At the level of a mean-field microkinetic model on r²SCAN+rVV10//rev-vdW-DF2 (worse than guessing on published processes), Ir growth on Ir(111) by thermal ALD, half-cycle A: Ir(CH2CHCH2)3, half-cycle B: (CH3)3CNH2 (doses: 10 Pa for 2 s then 100 Pa for 10 s, with 5 s purges) (remark: this model missed its lab check; the precursor already loosens a ligand as it lands; the model has no sink for the precursor's carbon, so any that stays limits growth; no growth of Ir, with solid C favoured; that may be false, as this functional puts deposition too far uphill) shows a net Ir growth per cycle (200 °C) of 0.0077 atoms/nm².